First-principles data

| Crystal | Space group | Case | Functional | Result | measured |
|---|---|---|---|---|---|
| BaFe2Al9 | P6/mmm | Cu substituting for Fe, 25% Cu | vdW-DF-C09 | density of states within about 0.4 eV of the Fermi level 0.321 states/eV per atom | - |
| WMo₂ReS₈ | #6 | 2D sheet, layer count 2 | PBE+D3(BJ) | density of states within about 0.2 eV of the Fermi level 0.403 states/eV per atom | - |
| Zr₂S₃Se | #156 | neutral V_{S} center (site 3 of 3), 54 atoms/cell | r2SCAN+D3(BJ) | calculated widest gap near the Fermi level 1.240 eV; calculated gap between filled and empty levels 0.000 eV | - |
| stishovite (SiO₂) | #136 | (110) surface plane, 8.9 Å slab | PET-MAD-S 1.6 (machine-learned potential) | surface energy 1.48 J/m2 | SiO2 (amorphous): mean surface energy = 0.259 J/m² (296 K, heat of solution) |